Crystal, Symmetry, Method, Result
Cl7Li3Pu, Cm, r²SCAN+U, ΔE_hull 41 meV atom⁻¹; crystallographic density Dx 3.01 g/cm³
C6H18I2N2, P21/c, r²SCAN+rVV10, iodine 5p occupation number per atom 5.7; occupied I 5p band centre relative to the VBM -0.40 eV
La4N2S3, C2/c, DFT-r2SCAN, principal EFG component Vzz at the N site 0.71 ×10²¹ V/m²; (Vxx − Vyy)/Vzz at the N site 0.69; N quadrupolar coupling magnitude 0.352 MHz; highest NQR transition frequency for N 0.325 MHz
MnNa3Se8Sn3, R-3m, r²SCAN+rVV10, Mn spin moment magnitude (with SOC) 4.23 Bohr magnetons
C11H14N2O5, P21, r²SCAN+rVV10, closest H–O contact distance 0.98 angstrom; closest H–N contact distance 1.03 angstrom; closest C–H contact distance 1.08 angstrom; closest C–O contact distance 1.23 angstrom; nearest-neighbour spacing d(C–C) 1.35 angstrom; closest C–N contact distance 1.36 angstrom
Ir2NbTi3, Cmmm, DFT-r2SCAN, principal EFG component Vzz at the Nb site -5.33 ×10²¹ V/m²; (Vxx − Vyy)/Vzz at the Nb site 0.25; Nb quadrupolar coupling magnitude 41.3 MHz; highest NQR transition frequency for Nb 6.84 MHz
Ta2AuZn, P4mm, DFT-r2SCAN, energy width ΔE of the hyperbolic window 0.00 eV; mean interband ε″ (800–2500 nm) 39
C12H16O2, P21/c, r²SCAN+rVV10, principal EFG component Vzz at the O site -17.2 ×10²¹ V/m²; (Vxx − Vyy)/Vzz at the O site 0.23; O quadrupolar coupling magnitude 10.7 MHz; highest NQR transition frequency for O 3.17 MHz
Ru2Si2SrY, P4mm, DFT-r2SCAN, modulus of elasticity in shear 42.0 GPa; E-modulus 101 GPa; Poisson ratio 0.20; crystallographic density Dx 5.60 g/cm³; bulk modulus B 34.8 GPa; universal anisotropy factor AU 4.2
AsBiCuSr, P4/nmm, r²SCAN+rVV10, Sr 4d projected DOS at the Fermi level (states/eV per Sr atom) 0.30; Cu 3d projected DOS at the Fermi level (states/eV per Cu atom) 0.29; Bi 6s projected DOS at the Fermi level (states/eV per Bi atom) 0.040; Bi 6p projected DOS at the Fermi level (states/eV per Bi atom) 0.50; As 4s projected DOS at the Fermi level (states/eV per As atom) 0.019; As 4p projected DOS at the Fermi level (states/eV per As atom) 0.76
AuS3Se2Y6, C2/m, DFT-r2SCAN, closest Y–S contact distance 2.79 angstrom; closest Y–Au contact distance 2.85 angstrom; closest Y–Se contact distance 2.88 angstrom
K2MnO8P2, P-3, r²SCAN+U, me* 37.00 m₀
HgInGaTe4, I-4, r²SCAN+rVV10 shifted to the HSE06 gap, n∞ 3.11; electronic part of the relative permittivity (εel) 9.70; index of refraction at 589 nm 3.82; birefringence Δn at long wavelengths 0.072; birefringence (λ = 589 nm) 0.062; optical absorption edge at 1 μm⁻¹ (direct transitions only) 1.49 eV
AlCr4CuSe8, F-43m, DFT-HSE06, calculated Eg 1.13 eV
IrO6PdSr2, C2/m, DFT-r2SCAN, modulus of elasticity in shear 40.1 GPa; E-modulus 109 GPa; Poisson ratio 0.36; crystallographic density Dx 7.00 g/cm³; bulk modulus B 119 GPa; universal anisotropy factor AU 3.2
CaCrP2Ru, I-4m2, DFT-r2SCAN, average net Bader charge per Ca atom 1.39 e; average net Bader charge per Cr atom 0.82 e; average net Bader charge per Ru atom -0.38 e; average net Bader charge per P atom -0.91 e
RbZnScSe3, Cmcm, r²SCAN+rVV10, Zn quadrupolar coupling magnitude 8.37 MHz; highest NQR transition frequency for Zn 2.45 MHz; principal EFG component Vzz at the Sc site 2.04 ×10²¹ V/m²; (Vxx − Vyy)/Vzz at the Sc site 0.02; Sc quadrupolar coupling magnitude 10.9 MHz; highest NQR transition frequency for Sc 2.33 MHz
FeGe2La, P-1, DFT-r2SCAN, ρλ along the worst axis 60.1 ×10⁻¹⁶ Ω m²
Mn3Na2PuS6, C2/m, DFT-r2SCAN, splitting between the top valence band and the next same-spin band 0.05 eV
Co2Mn3O24P6Sn, P1, r²SCAN+U, principal EFG component Vzz at the Sn site -2.90 ×10²¹ V/m²; (Vxx − Vyy)/Vzz at the Sn site 0.89
CoNi2PdAl4, R-3m, DFT-r2SCAN, cobalt 3d occupation number per atom 8.0; Co 3d-band center vs. EF (occupied states) -2.24 eV; nickel 3d occupation number per atom 8.9; Ni 3d-band center vs. EF (occupied states) -2.35 eV; palladium 4d occupation number per atom 9.4; Pd 4d-band center vs. EF (occupied states) -4.57 eV
alpha-GeO8P2Sr, -, DFT-r2SCAN, elastic constant C46 5.2 GPa
Gd2IrLiO6, P21/c, DFT-r2SCAN, principal EFG component Vzz at the Li site 0.10 ×10²¹ V/m²; (Vxx − Vyy)/Vzz at the Li site 0.83; Li quadrupolar coupling magnitude 0.096 MHz; highest NQR transition frequency for Li 0.053 MHz; principal EFG component Vzz at the Gd site -14.1 ×10²¹ V/m²; (Vxx − Vyy)/Vzz at the Gd site 0.42
Ca2Zn16Al, R3m, DFT-r2SCAN, zinc 3d occupation number per atom 10; Zn 3d-band center vs. EF (occupied states) -7.78 eV; aluminum 3p occupation number per atom 3.6; Al 3p-band center vs. EF (occupied states) -3.61 eV